DFT results

MnCuGa (P63/mmc), Fe substituting for Cu, 1 in 12 by GGA-PBEsol => substitution energy E_sub 0.01 eV
Y2Rh3Ge (No. 166), La incorporated on the Y sublattice, site fraction 1/8 by r2SCAN+SOC => substitution energy E_sub 0.26 eV
Sc2GeSb2Te7 (P-3m1), As substituting for Te (next to 3 Sc), 1 in 21 by vdW-DF3-opt1 (remark: doubtful: it includes the strain energy of another functional's geometry) => substitution energy E_sub 1.13 eV
Cd2Zn4S3Se3 (No. 6), I incorporated on the Se sublattice (site 2 of 3), site fraction 1/6 by AM05 (remark: doubtful: it includes the strain energy of another functional's geometry) => substitution energy E_sub 1.72 eV
rocksalt zinc oxide (No. 225), Ca incorporated on the Zn sublattice, site fraction 1/27 by optB88-vdW (remark: doubtful: it includes the strain energy of another functional's geometry) => substitution energy E_sub -3.54 eV
bixbyite indium(III) oxide (No. 206), Fe incorporated on the In sublattice (site 1 of 2), site fraction 1/16 by vdW-DF2 (remark: doubtful: it includes the strain energy of another functional's geometry) => substitution energy E_sub 0.55 eV
D019 Ti3Sn (No. 194), Bi incorporated on the Sn sublattice, site fraction 1/6 by rev-vdW-DF2 (remark: doubtful: it includes the strain energy of another functional's geometry) => substitution energy E_sub 0.78 eV
ZrSSe (No. 156), Cl incorporated on the Se sublattice (site 5 of 5), site fraction 1/15 by DFT-LDA (remark: doubtful: it includes the strain energy of another functional's geometry) => substitution energy E_sub -1.03 eV
Ca2Pd4AlGe3 (No. 115), In incorporated on the Al sublattice, site fraction 1/4 by PET-OMAD-S (machine-learned potential) => substitution energy E_sub 0.57 eV
MgZn7S5Se3 (No. 8), Te incorporated on the S sublattice (site 3 of 5), site fraction 1/10 by DFT-LDA (remark: doubtful: it includes the strain energy of another functional's geometry) => substitution energy E_sub 1.33 eV
Nb4ZnAlC2 (No. 187), W incorporated on the Nb sublattice (site 1 of 2), site fraction 1/16 by GGA-PBEsol => substitution energy E_sub 0.95 eV
1T-TiTe2 (P-3m1), Ta substituting for Ti, 1 in 9 by rev-vdW-DF2 => substitution energy E_sub 1.32 eV